Task: estimate the LC-ωPBE result for Ba4Ta2O9 (space group P63/m) (-2.4% uniaxial strain along [1-100]).
Answer: calculated E$_g$^dir 10.95 eV